Q: What does transition-state theory on optB88-vdW//r²SCAN+rVV10 give for the reaction [C5H7O2]* + Mo(cht)(CO)3 → [C5H7O2]Mo(cht)(CO)2* + CO (Mo(cht)(CO)3 = tricarbonyl(cycloheptatriene)molybdenum) at a full inhibitor layer of acetylacetone (enol) (bound by Hacac → C5H7O2* + ½ H2; 3.4 per nm²), less one molecule per cell, on pristine TiN(100) (A = 1.78 nm², P = 10 Pa) (remark: not checked against measurements; a spectator ligand has slipped on or left its metal; with estimated vibrations)?
A: The log k (base 10, k in s⁻¹) for the surface reaction from the adsorbed state at 250 °C is -3.6.

Task: estimate the transition-state theory on rev-vdW-DF2//r²SCAN+rVV10 result for bis(acetylacetonato)dioxomolybdenum adsorbed on a full inhibitor layer of acetylacetone (enol) (bound by Hacac + OH* → C5H7O2* + H2O; 3.6 per nm²), less one molecule per cell, on amorphous Al2O3 with 7.2 OH per nm² (1.11 nm² cell, gas at 10 Pa) (remark: not checked against measurements; crowded by its periodic images; one patch of a glass that a learned potential made; the slab has a lower form; with estimated vibrations).
Answer: log₁₀ of the equilibrium fractional surface coverage of the undissociated molecule at 250 °C, reactions excluded -6.4

Q: What does r²SCAN+rVV10 give for MoCl5 adsorbed on a full inhibitor layer of iodoethane (bound by EtI → C2H5* + I*; 2.6 per nm²), less one molecule per cell, on bare Mo(110) (1.54 nm² cell) (remark: the inhibitors move aside, over an unknown barrier)?
A: The closest Cl···Mo contact, Cl of the molecule to Mo of the surface is 2.43 Å, the shortest Mo–Mo distance between the molecule and the surface is 2.63 Å, the z-position of the precursor Mo relative to the top heavy atom of the undisturbed layer is -0.4 Å and the sum of the Bader net atomic charges over the adsorbed molecule is -1.87 e.

Task: estimate the optB88-vdW//r²SCAN+rVV10 result for tricarbonyl(trimethylenemethane)ruthenium adsorbed on a full inhibitor layer of (dimethylamino)trimethylsilane (bound by SiMe3(NMe2) → SiC5H14N* + ½ H2; 1.9 per nm²) on bare Ru(0001) (1.57 nm² cell) (remark: not checked against measurements; it binds more strongly between the inhibitors).
Answer: molecular E_ads, negative for exothermic adsorption -0.55 eV

Q: What does transition-state theory on ωB97M-V//r²SCAN+rVV10 give for the reaction Si(NCO)4 → SiC4N4O4* (in which the surface's Si-N bond parts) on amorphous Si3N4, surface groups: 4.3 NH2/nm² + 4.3 NH/nm² (A = 1.16 nm², P = 10 Pa) (remark: r2SCAN+rVV10 missed its lab check on sticking probabilities; its edge-sharing tetrahedra may be unusually reactive; one patch of a glass that a learned potential made; the adsorbed and transition states count from slightly different forms of the surface; the reference surface relaxed to a lower form; the slab has a lower form; the surface rearranged as it relaxed; with estimated vibrations)?
A: The log k (base 10, k in s⁻¹) for the surface reaction from the adsorbed state at 250 °C is 2.8.

Task: estimate the r²SCAN+rVV10 result for the reaction [C4H10O3Si]H* + Hf(NMe2)4 → [C4H10O3Si]Hf(NMe2)3* + HNMe2 (Hf(NMe2)4 = tetrakis(dimethylamido)hafnium) at a full inhibitor layer of butyltrihydroxysilane (bound by Si(nBu)(OH)3 → SiC4H11O3* + ½ H2; 5.4 per nm²), less one molecule per cell, on bare W(110) (1.48 nm² cell) (remark: the reference layer relaxed to a lower form).
Answer: partial charge of the reacting O atom at the transition state from Bader analysis -1.59 e, partial charge of the reacting H atom at the transition state from Bader analysis 0.51 e, partial charge of the reacting Hf atom at the transition state from Bader analysis 2.40 e and partial charge of the reacting N atom at the transition state from Bader analysis -1.23 e

Q: What does transition-state theory on rev-vdW-DF2//r²SCAN+rVV10 give for HfCl4 adsorbed on a full inhibitor layer of benzoic acid (bound by PhCOOH + OH* → C7H5O2* + H2O; 5.0 per nm²), less one molecule per cell, on non-crystalline HfO2 with 6.7 surface OH groups per square nanometer (1.19 nm² supercell) (remark: not checked against measurements; one patch of a glass that a learned potential made; with estimated vibrations)?
A: The log10 of the rate coefficient for molecular desorption in s⁻¹ at 150 °C is 12.9.

Q: What does rev-vdW-DF2//r²SCAN+rVV10 give for tricarbonyl(trimethylenemethane)ruthenium adsorbed on a full inhibitor layer of butylphosphonic acid (bound by BuPO3H2 + OH* → PC4H10O3* + H2O; 3.8 per nm²) on disordered RuO2 layer on Ru(0001), with 3.8 OH per nm² (a model of ruthenium's native oxide) (1.57 nm² cell) (remark: not checked against measurements; its electronic state is in doubt; one patch of a glass that a learned potential made)?
A: The molecular E_ads, negative for exothermic adsorption is -0.58 eV.

Task: estimate the transition-state theory on optB88-vdW//r²SCAN+rVV10 result for (ethylcyclopentadienyl)(pyrrolyl)ruthenium adsorbed on bare cubic TaN(100), distorted (1.54 nm² cell) (remark: not checked against measurements; a structure isn't fully relaxed; its electronic state is in doubt; the adsorbed molecule has a nearly broken bond; the ideal slab's distortion is peculiar to this cell).
Answer: Ea(molecular desorption, 250 °C) in the Arrhenius rate law 3.05 eV, log10 of the rate coefficient for molecular desorption in s⁻¹ at 150 °C -18.3, log10 of the rate coefficient for molecular desorption in s⁻¹ at 250 °C -11.3, log10 of the rate coefficient for molecular desorption in s⁻¹ at 350 °C -6.6 and log10 of the rate coefficient for molecular desorption in s⁻¹ at 450 °C -3.2

Task: estimate the transition-state theory on HSE06-D3(BJ)//r²SCAN+rVV10 result for H2 adsorbed on methylated a-SiO2 (SiOCH model, 2.8 Si-CH3/nm², 1.4 OH/nm²) after the reaction O-H* + WCl5 → O-WCl4* + HCl (A = 1.45 nm², P = 10 Pa) (remark: not checked against measurements; one patch of a glass that a learned potential made; the reference surface relaxed to a lower form; the slab may have a lower form).
Answer: log₁₀ of the equilibrium fractional surface coverage of the undissociated molecule at 250 °C, reactions excluded -6.8

Q: What does transition-state theory on optB88-vdW//r²SCAN+rVV10 give for the reaction MoO2Cl2 → MoO2Cl* + Cl* at a full inhibitor layer of butanethiol (bound by BuSH → C4H9S* + ½ H2; 6.5 per nm²) on pristine NiAl(110) (A = 0.92 nm², P = 10 Pa) (remark: not checked against measurements; a product has no bond to the surface, and might desorb; an inhibitor lifts off the surface, over an unknown barrier; from a constrained structure, not a true saddle; includes a rearrangement of the surface; the inhibitors move aside, over an unknown barrier; the product can fall back, so it assumes a further step that takes 1 s; the top may be a constrained point on the way into the layer; with estimated vibrations)?
A: The lg(r_net / s⁻¹) per site, competing pathways excluded, T = 250 °C is -5.8, the lg(r_net / s⁻¹) per site, competing pathways excluded, T = 400 °C is -6.8 and the lg(r_net / s⁻¹) per site, competing pathways excluded, T = 550 °C is -8.0.

Q: What does r²SCAN+rVV10 give for the reaction Ru(tmm)(CO)3 → Ru(tmm)(CO)2* + CO (Ru(tmm)(CO)3 = tricarbonyl(trimethylenemethane)ruthenium) at a full inhibitor layer of butanethiol (bound by BuSH + NH2* → C4H9S* + NH3; 3.4 per nm²) on Si(100)(2×1) saturated with one NH2/H pair per dimer (all NH2 on one side of the row) (1.18 nm² supercell) (remark: not checked against measurements; a higher saddle may lie on the way)?
A: The ETS − E(separated reactants) is 2.00 eV, the reaction barrier from the adsorbed state is 2.47 eV and the shift of the transition-state energy by the inhibitor, inhibited less uninhibited surface, each at its best site is 0.79 eV.